Compound; Space group; Functional; Remark; Alloy formation enthalpy from the P2 parent compounds SnSiO4 and SnGeO4 [meV per atom]
Sn3Si2GeO12; P2, #3; GGA-PBE; doubtful: the cell and its end members may not have kept one structure; -3.911